Calculated properties

r²SCAN run on Ir7Co3 [C2/m] finished: largest site-resolved magnetic moment = 1.97 Bohr magnetons, spontaneous magnetization = 0.00 T, absolute spin polarisation at the Fermi level = 0.00 %, lowest energy among non-FM spin configurations, referenced to FM = -44 meV per magnetic atom
r²SCAN run on Co16Ti7SrGe8 [Fm-3m] finished: largest site-resolved magnetic moment = 1.17 Bohr magnetons, spontaneous magnetization = 0.40 T, absolute spin polarisation at the Fermi level = 100 %, lowest energy among non-FM spin configurations, referenced to FM = 23 meV per magnetic atom
r²SCAN run on GaPt6Fe5 [Immm] finished: largest site-resolved magnetic moment = 3.35 Bohr magnetons, spontaneous magnetization = 1.26 T, absolute spin polarisation at the Fermi level = 52 %, lowest energy among non-FM spin configurations, referenced to FM = 37 meV per magnetic atom
r²SCAN run on Pt5Ni2Si [Pbam] finished: largest site-resolved magnetic moment = 1.02 Bohr magnetons, spontaneous magnetization = 0.00 T, absolute spin polarisation at the Fermi level = 0.00 %, lowest energy among non-FM spin configurations, referenced to FM = -22 meV per magnetic atom
r²SCAN run on HfFe3Co8Ga4 [R-3m] finished: largest site-resolved magnetic moment = 2.98 Bohr magnetons, spontaneous magnetization = 1.01 T, absolute spin polarisation at the Fermi level = 28 %, lowest energy among non-FM spin configurations, referenced to FM = 12 meV per magnetic atom
r²SCAN run on CrNbSc2C3 [C2/m] finished: largest site-resolved magnetic moment = 1.73 Bohr magnetons, spontaneous magnetization = 0.00 T, absolute spin polarisation at the Fermi level = 0.00 %, lowest energy among non-FM spin configurations, referenced to FM = -15 meV per magnetic atom
r²SCAN run on Mo2CrB2 [P4/mbm] finished: largest site-resolved magnetic moment = 1.26 Bohr magnetons, spontaneous magnetization = 0.00 T, absolute spin polarisation at the Fermi level = 0.00 %, lowest energy among non-FM spin configurations, referenced to FM = -24 meV per magnetic atom
r2SCAN+U+rVV10 run on α-MnMoO4 [C2/m] finished: largest site-resolved magnetic moment = 4.15 Bohr magnetons, spontaneous magnetization = 0.00 T, lowest energy among non-FM spin configurations, referenced to FM = -5 meV per magnetic atom